Calculated properties

Calculations on a surface Hf atom (bonded to 3 O and 4 F, and to F of the adsorbate; 2.2 Å below the adsorbate-free surface's top heavy atom) beside intact adsorbed SiF4 on fluorinated monoclinic HfO2(-111), with 18.3 F per nm² (coverage 0.76 per nm²) with PBEsol ΔSCF on r2SCAN+rVV10 geometries (remark: its lab check passed, but had no case like this; the surface is metastable, as it has a lower form; less sure for a transition metal in a compound) yield a Hf 4f7/2 CLS relative to the substrate component of 1.05 eV.